Nb in place of Li at the 180° domain wall on (11-20) in R3c LiNbO3, the Y wall, charge +4, defect at (0.25, 0.25, 0.25) of the non-polar parent's rhombohedral cell, one defect per 82 Å² of wall / LDA on r2SCAN+rVV10 geometries (remark: not checked against measurements; uncorrected for its images' field, which can attract the wall) / absolute domain-to-domain energy difference of the defect: 0.005 eV
pair of neutral Zn and Pb atoms in vacuum, lowest electronic state found, spin-unrestricted / scalar-relativistic r2SCAN / net number of unpaired electrons at 1 Å: 2 / net number of unpaired electrons at 1.1 Å: 2 / net number of unpaired electrons at 1.2 Å: 2 / net number of unpaired electrons at 1.3 Å: 2 / net number of unpaired electrons at 1.4 Å: 2 / net number of unpaired electrons at 1.5 Å: 2
gas-phase dissociation SnMe3(CF3) → SnMe2(CF3) + CH3 / PBE0-D3(BJ)//ωB97X-D3(BJ) (remark: not checked against measurements) / bond dissociation energy (BDE) at 0 K: 2.91 eV
S at the coincidence interface of Mo(110) with TiN(001), most stable interstitial site, one solute atom per 0.84 nm², matched at 12:10 surface cells, rotated by 26.2°, TiN strained by -1.9% and -4.1% / r2SCAN (remark: not checked against measurements; an idealized interface, with no sites tried inside the TiN) / solute segregation energy, referenced to a substitutional site in bulk Mo (negative values favour segregation): -3.48 eV
tungsten in place of an titanium atom in amorphous Ti42C17N41, mean over sites / r2SCAN (remark: not checked against measurements; a learned potential made the glass) / E_sub with μ_W and μ_Ti set to the bulk elements: 2.52 eV
gallium zinc oxide (amorphous, 5 Ga per 1 Zn), O atom (bonded to 2 Ga and 1 Zn; 3.52 Å from the defect) at an O vacancy (charge +2; the missing O was bonded to 2 Ga and 1 Zn; nearest metals Ga at 2.0 Å, Zn at 2.4 Å, Ga at 2.9 Å, Ga at 3.0 Å and Ga at 3.1 Å) / HSE06 on r2SCAN geometries (remark: such values missed their lab check; a learned potential made the glass; includes a lasting rearrangement of the glass) / nuclear quadrupole coupling constant C_Q of ¹⁷O: 5.57 MHz
interstitial O at the asymmetric 48.9° grain boundary (1 -4 0)/(-10 -2 7) (Σ51) in bcc Mo, site ranked 10 of 121 from the most stable by a learned potential, 0.81 solute atoms per nm² / PBEsol (remark: not checked against measurements; the solute changed the boundary's structure) / ΔE_seg (reference: solute at its most stable site in bulk Mo, negative = favourable): -2.42 eV
the gas-phase dissociative electron attachment e⁻ + Zr(NCO)4 → Zr(NCO)3⁻ + NCO / B2GP-PLYP-D3(BJ)//ωB97X-D3(BJ) (remark: not checked against measurements; a ground state's spin is unsure; spin-contaminated) / 0 K thermochemical limit for the reaction: 3.89 eV
PF3 adsorbed on Ir(111) already carrying 5.6 CO adsorbates per square nanometre, 1.61 nm² cell / optB88-vdW//rev-vdW-DF2 (remark: the same calculation in rev-vdW-DF2 missed its lab check on clean surfaces; the clean surface's cell may differ in width) / weakening of adsorption relative to the clean surface (positive if weaker): 0.08 eV
adsorbate-free wurtzite ZnO(10-10), reaction Zn* + 2 HCl(g) + THF(g) → Zn vacancy holding 2 H + ZnCl2(THF)(g) at a top Zn atom (originally bonded to 3 O), 1.34 nm² cell / r2SCAN+rVV10 (remark: not checked against measurements) / overall reaction energy per removed atom: -1.97 eV
gas-phase dissociative ionization e⁻ + AlH2(NEtMe) → AlH(NEtMe) + H⁺ + 2 e⁻ / r2SCAN-D4//ωB97X-D3(BJ) (remark: not checked against measurements) / 0 K thermochemical limit for the reaction: 17.05 eV
outward migration of atomic oxygen at the silicon-terminated (111) surface of NiSi2, 2.0 O atoms/nm², from its most stable site up to 2.58 Å deep to that on the surface / rev-vdW-DF2 + harmonic transition-state theory (remark: not checked against measurements) / log10 k (k in s⁻¹) at 200 °C: 3.3 / log10 k (k in s⁻¹) at 300 °C: 5.0 / log10 k (k in s⁻¹) at 400 °C: 6.2
gaseous BCl2(NHMe)⁻, doublet, anion of: dichloro(methylamino)borane / ωB97X-D3(BJ) (remark: the ion is at best metastable) / distance from the B centre to the nearest ligand Cl atom: 1.873 Å / largest B–Cl separation between centre and ligand: 1.885 Å / B–N separation: 1.475 Å / Cl–B–Cl angle: 112 ° / minimum Cl-B-N angle: 111 ° / largest Cl–B–N bond angle: 113 °
a free-standing (110) film of 6 cation layers cut from tetragonal (P42/nmc) HfO2, indexed on a 3.6 × 3.6 × 5.2 Å cell, with 3 H2O taken up on each face per 26 Å² cell / r2SCAN+rVV10 (remark: not checked against measurements) / bond length averaged over cation layer 1 as counted from each of the two surfaces: 2.184 Å / bond length averaged over cation layer 2 as counted from each of the two surfaces: 2.122 Å / bond length averaged over cation layer 3 as counted from each of the two surfaces: 2.148 Å
hydroxylated rutile SnO2(110), with 4.7 terminal OH and 4.7 bridging OH per nm², inhibitor layer of (dimethylamino)trimethylsilane (bound by SiMe3(NMe2) + H* → SiC3H9* + C2H7N), 1.29 nm² cell / ωB97M-V//r2SCAN+rVV10 (remark: r2SCAN+rVV10 missed its lab check on layers' densities and losses; this layer may not form) / saturation coverage, until sites run out or further molecules gain over 0.5 eV less than the first: 2.3 molecules per nm²
melt-quenched amorphous InGaZnO4 (quench rate 3 K/ps), O atom (bonded to 1 In, 1 Ga and 1 Zn; 2.77 Å from the defect) at an O vacancy holding one H (charge +1; as H on metal; the missing O was bonded to 2 Ga and 1 Zn; nearest metals Ga at 1.7 Å, Zn at 1.8 Å, Ga at 2.1 Å, Zn at 3.6 Å and In at 3.6 Å) / r2SCAN (remark: such values missed their lab check; a learned potential made the glass; includes a lasting rearrangement of the glass) / nuclear quadrupole coupling constant C_Q of ¹⁷O: 3.39 MHz / quadrupole asymmetry parameter η: 0.80
OH/H-terminated Ge(100)-(2×1) (one of each per dimer, all OH on the same side of the dimer row), band of the rock of CH3 bonded to N (the higher in wavenumber of 2 such; 3 modes per cell) at the reacting site after the step O-H* + Hf(NEtMe)4 → O-Hf(NEtMe)3* + HNEtMe, 1.3 nm² cell / r2SCAN+rVV10 (remark: not checked against measurements; this method's intensities are noisy on Si and Ge, and weak ones by twofold or more; the product may have lower forms) / surface-normal component of the infrared intensity per cell: 8.3 km/mol
gas-phase dissociation Me-amd⁺ (rearranged) → CH3NC(CH3)NCH2⁺ + H, parent molecule: the neutral radical of the N,N'-dimethylacetamidinato ligand / ωB97M-V//ωB97X-D3(BJ) (remark: not checked against measurements) / fragmentation energy at 0 K: 1.92 eV
Si0.5Ge0.5(100)-(2×1), with one H on each dimer atom, etch step H(g) → H (on its neighbour Ge), with the surface's Ge-Ge parted (the first reaction of H• near the Si-Ge back bond of (*Ge)(*Si)SiH2; once the site has reacted with 1 H2), at a site where one Ge atom starts bonded to Si at 2.39, Ge at 2.43, Ge at 2.44, Ge at 2.45 Å, 1.22 nm² cell / HSE06-D3(BJ)//r2SCAN+rVV10 with a ωB97M-V cluster correction (remark: not checked against measurements; one random arrangement of the alloy) / E(product) − E(separated reactants): -0.86 eV
vacancy-compensated Ca-doped Pca2₁ HfO2, Ca on 3.12% of cation sites and vacancies on 1.56% of O sites, (001) film at +2% biaxial strain, one quasi-random Hf31CaO63 cell, uniform polarization reversal with the polar and spacer layers swapping roles / r2SCAN (remark: not checked against measurements) / ΔE_sw (switching barrier): 11.4 meV per formula unit / energy offset of the reversed-polarization state from the starting state, without dopant migration: 9.1 meV per formula unit / spontaneous polarization P_s (half the switched charge along c): 40.1 μC/cm²
product complex of the gas-phase reaction HN(CH3)2 + Si(OH)3(Si(OH)3) → SiH(OH)3 + Si(OH)3(N(CH3)2), singlet; second reactant: a molecular model of an oxygen vacancy, which is an Si-Si bond; surface modeled: silica / PW6B95-D3(BJ)//ωB97X-D3(BJ) (remark: not checked against measurements) / enthalpy change from the free reactants at 298 K: -137.3 kJ/mol
CHCHCHCCH* fragmentation step giving CHCHCH* + CHC* on a HfN(100) slab with an Hf/N mixed termination / RPBE//rev-vdW-DF2 (remark: not checked against measurements; the program warned about an electronic state) / reaction energy relative to isolated adsorbed species, without coadsorbate interactions: 0.47 eV
antipolar orthorhombic Pbca ZrO2 with an antimony cation fraction of 6.25% and a compensating oxygen-vacancy concentration of 1.56% of O sites, stress-free, one quasi-random Zr30Sb2O63 cell / PBEsol (remark: not checked against measurements) / pseudocubic short-axis length: 5.032 Å / intermediate edge length of the pseudocubic cell: 5.096 Å / maximum pseudocubic lattice parameter: 5.267 Å
amorphous In-Ga oxide (In:Ga = 3:1), O atom (bonded to 1 In and 2 Ga; 3.98 Å from the defect) at interstitial H (charge -1; as H on metal; nearest metals In at 1.8 Å, In at 1.9 Å, Ga at 2.8 Å, Ga at 3.0 Å and Ga at 3.7 Å) / LAK on r2SCAN geometries (remark: such values missed their lab check; a learned potential made the glass; usually not the lowest form at this charge) / nuclear quadrupole coupling constant C_Q of ¹⁷O: -4.86 MHz